| compound | symmetry | theory | remark | result | experimental value |
|---|---|---|---|---|---|
| CdSnO3 | R32 | GGA-PBEsol | - | calculated band gap 0.44 eV | CdSnO3 (perovskite): band gap 3.0 eV |
| cubic TaN | - | LAK | without LO-TO splitting | highest zone-center phonon frequency 378 cm-1 | - |